| Formula | Symmetry | Method | V/N [A^3/atom] |
|---|---|---|---|
| tetragonal ScSbO4 | I41md, no. 109 | r2SCAN+rVV10 | 11.8 |
| tetragonal Pd16Ta5Ti7 | P4/mmm, no. 123 | DFT (r2SCAN) | 15.7 |
| NiMo2O7 | P2/c | r2SCAN+U+rVV10 | 11.1 |
| hexagonal WSi2N4 | P63/mmc, no. 194 | r2SCAN+rVV10 | 10.2 |